Calculated properties

We ran GGA-PBE on Cr2PI (Pmn21) and found that its DOS within ~0.2 eV of E_F is 0.673 states/eV per atom and its largest local magnetic moment (spin contribution) is 3.085 μB. When the Ru-Cu-Al compound Ru2CuAl6 (C2/m) (under 10 GPa) is calculated with GGA-PBE, the DOS within ~0.2 eV of E_F is 0.208 states/eV per atom. We ran GGA-PBE on NiCu5Al2 (R-3m) (on the lattice of AgCu5Al2) and found that its DOS within ~0.2 eV of E_F is 0.356 states/eV per atom. We ran optB88-vdW on TaTi3Si2Ge2 (Pmmm) ([010] axis strained uniaxially by +4.5%) and found that its DOS within ~0.2 eV of E_F is 0.582 states/eV per atom. When an atomically thin sheet of TaSnS3Se (both in-plane lattice constants changed by +2%) is calculated with r²SCAN, the DOS within ~0.2 eV of E_F is 0.336 states/eV per atom, the E_strained − E_unstrained is 6.723 meV per atom and the average in-plane stress σ_2D (+ tensile, − compressive) is 1.468 N/m. We ran r²SCAN on 1T-TiSe2 ((0001) plane strained biaxially by +0.5%) and found that its DOS within ~0.2 eV of E_F is 0.233 states/eV per atom and its average v_F is 3.821 10⁵ m/s. When the hafnium ruthenium nitride HfRuN2 (P-6m2) is calculated with GGA-PBEsol, the DOS within ~0.2 eV of E_F is 0.665 states/eV per atom and the average v_F is 2.822 10⁵ m/s. We ran optB86b-vdW on PbHg3SeTe3 (P4/mmm) (under 3 GPa) (remark: doubtful) and found that its DOS within ~0.2 eV of E_F is 0.426 states/eV per atom. We ran GGA-PBEsol on the Fe-Pt-Ni compound Fe2PtNi5 (P4/mmm) ([001] axis strained uniaxially by +0.5%) and found that its DOS within ~0.2 eV of E_F is 0.807 states/eV per atom, its spin polarisation in the vicinity of the Fermi level is -59.91 %, its largest local magnetic moment (spin contribution) is 2.916 μB, its E_strained − E_unstrained is 0.132 meV per atom and its uniaxial normal stress (compression negative) is 0.919 GPa. We ran GGA-PBE on the titanium hydride Ti4H5 (P-42m) and found that its DOS within ~0.2 eV of E_F is 0.580 states/eV per atom. We ran MS2 on Pt3TeSe5 (P3m1) (+4.5% biaxial strain in the (0001) plane) (remark: doubtful: the average over energy may be far from the value at the Fermi level itself, and can even change the other way) and found that its DOS within ~0.2 eV of E_F is 0.253 states/eV per atom. When HfMoN2 (P-6m2) (+1% biaxial strain in the (11-20) plane) is calculated with optB88-vdW, the DOS within ~0.2 eV of E_F is 0.650 states/eV per atom, the E_strained − E_unstrained is 3.552 meV per atom and the mean in-plane stress σ_∥ (positive = tensile) is 5.046 GPa. We ran r²SCAN+rVV10 on the Ru-Ni-Al compound RuNiAl2 (Pmn21) and found that its DOS within ~0.2 eV of E_F is 0.503 states/eV per atom. When SrRuO3 (I4/mcm) (-1% biaxial strain in the (001) plane) is calculated with r²SCAN, the DOS within ~0.2 eV of E_F is 0.251 states/eV per atom, the spin polarisation in the vicinity of the Fermi level is -86.24 %, the largest local magnetic moment (spin contribution) is 1.430 μB, the E_strained − E_unstrained is 2.814 meV per atom and the mean in-plane stress σ_∥ (positive = tensile) is -3.315 GPa. Measurements on unstrained SrRuO3 (perovskite, Pnma) find an ordered moment of 1.4 μB (for Ru, neutron diffraction). We ran DFT-LDA on ReMoS2Te2 (P3m1) and found that its DOS within ~0.2 eV of E_F is 0.426 states/eV per atom. When an atomically thin sheet of ordered TiS1.5Se0.5 (same cell size and shape as Mo2S3Se) is calculated with DFT-LDA (remark: doubtful), the DOS within ~0.2 eV of E_F is 0.307 states/eV per atom. We ran GGA-PBEsol on the Y-Cd compound YCd (Pm-3m) (same cell size and shape as YZn) (remark: doubtful: the average over energy may be far from the value at the Fermi level itself, and can even change the other way) and found that its DOS within ~0.2 eV of E_F is 1.302 states/eV per atom. When L12 NbRh3 is calculated with GGA-PBEsol, the DOS within ~0.2 eV of E_F is 0.551 states/eV per atom, the average v_F is 5.359 10⁵ m/s, the Voigt–Reuss–Hill shear modulus is 164.7 GPa, the VRH Young's modulus is 413.8 GPa, the elastic stiffness constant C11 is 444.9 GPa and the elastic stiffness constant C12 is 201.5 GPa. We ran r²SCAN on the Ta-Nb compound Ta5Nb (P2/m) ((001) plane strained biaxially by +0.5%) and found that its DOS within ~0.2 eV of E_F is 1.245 states/eV per atom, its E_strained − E_unstrained is 0.720 meV per atom and its mean in-plane stress σ_∥ (positive = tensile) is 1.360 GPa. We ran GGA-PBEsol on the indium gold antimonide InAu2Sb2 (I4/mmm) and found that its DOS within ~0.2 eV of E_F is 0.362 states/eV per atom. When the tungsten arsenide WAs2 (I4/mmm) is calculated with r²SCAN, the DOS within ~0.2 eV of E_F is 0.615 states/eV per atom and the average v_F is 5.847 10⁵ m/s. We ran PBE+D2 on CSi5 (P3m1) and found that its DOS within ~0.2 eV of E_F is 0.096 states/eV per atom. We ran GGA-PBEsol on the manganese vanadium arsenide MnVAs2 (P-3m1) (same cell size and shape as MnVSb2) and found that its DOS within ~0.2 eV of E_F is 1.003 states/eV per atom, its average v_F is 2.352 10⁵ m/s, its spin polarisation in the vicinity of the Fermi level is 53.24 % and its largest local magnetic moment (spin contribution) is 3.581 μB. We ran GGA-PBE on the Ir-Rh compound IrRh (P-3m1) and found that its DOS within ~0.2 eV of E_F is 1.439 states/eV per atom. When CrMnP2 (P-3m1) is calculated with AM05, the DOS within ~0.2 eV of E_F is 0.635 states/eV per atom, the average v_F is 2.773 10⁵ m/s, the spin polarisation in the vicinity of the Fermi level is -5.13 % and the largest local magnetic moment (spin contribution) is 1.525 μB. When an atomically thin sheet of hafnium tantalum tin sulfide HfTaSn2S8 (both in-plane lattice constants changed by +0.75%) is calculated with GGA-PBEsol, the DOS within ~0.2 eV of E_F is 0.143 states/eV per atom, the E_strained − E_unstrained is 1.043 meV per atom and the average in-plane stress σ_2D (+ tensile, − compressive) is 0.646 N/m. We ran r²SCAN on WTiCSi (R3m) and found that its DOS within ~0.2 eV of E_F is 0.688 states/eV per atom and its average v_F is 3.935 10⁵ m/s. When ordered PtSe1.5Te0.5 (P3m1) is calculated with PBE+D3(BJ), the DOS within ~0.2 eV of E_F is 0.312 states/eV per atom, the unscreened plasma energy averaged over polarisation directions is 3.453 eV, the Drude ħω_p (ab-plane component) is 3.625 eV, the c-axis Drude plasma frequency is 3.080 eV, the direction-averaged ρλ is 23.52 10⁻¹⁶ Ω m² and the ρλ figure of merit for basal-plane transport is 22.08 10⁻¹⁶ Ω m². We ran DFT-LDA on MnCuAsBr (P3m1) (under 4 GPa) and found that its DOS within ~0.2 eV of E_F is 0.336 states/eV per atom, its average v_F is 3.441 10⁵ m/s, its spin polarisation in the vicinity of the Fermi level is 40.79 % and its largest local magnetic moment (spin contribution) is 3.998 μB. When the molybdenum rhenium sulfide MoReS6 (P4/m) (under 6 GPa) is calculated with r²SCAN+SOC, the DOS within ~0.2 eV of E_F is 0.321 states/eV per atom. We ran optB88-vdW on an atomically thin sheet of NiFePBr (in-plane uniaxial ε = +0.8%, ⊥ shortest lattice translation) and found that its DOS within ~0.2 eV of E_F is 0.629 states/eV per atom. We ran PW91 on the Ru-Fe-In compound RuFeIn2 (P4/mmm) (under 6 GPa) and found that its DOS within ~0.2 eV of E_F is 1.137 states/eV per atom, its average v_F is 2.632 10⁵ m/s, its spin polarisation in the vicinity of the Fermi level is -71.49 % and its largest local magnetic moment (spin contribution) is 2.039 μB.